Crystal	System	Theory	Remark	Electron-impact total ionization cross section (TICS) at 10 eV [Å²]	Electron-impact total ionization cross section (TICS) at 12 eV [Å²]	Electron-impact total ionization cross section (TICS) at 15 eV [Å²]	Electron-impact total ionization cross section (TICS) at 20 eV [Å²]	Electron-impact total ionization cross section (TICS) at 30 eV [Å²]	Electron-impact total ionization cross section (TICS) at 50 eV [Å²]
gaseous Al(OH)	name: hydroxoaluminium	binary-encounter-Bethe (BEB) theory on G0W0 levels//ωB97X-D3(BJ)	not checked against measurements	0.284	0.848	1.86	3.14	4.61	5.52
gaseous SiH3(iPr-amd)	name: (N,N'-diisopropylacetamidinato)silane	binary-encounter-Bethe (BEB) theory on G0W0 levels//ωB97X-D3(BJ)	not checked against measurements	0.389	1.15	4.29	11.5	21.9	30.1